Calculated properties

| compound | space group | method | result |
|---|---|---|---|
| Cd4TlP3 | P4/mmm | r²SCAN | calculated band-gap energy 0.35 eV |
| H3AsO3 | #146 | r²SCAN+rVV10 | V/N 11.1 Å^3/atom |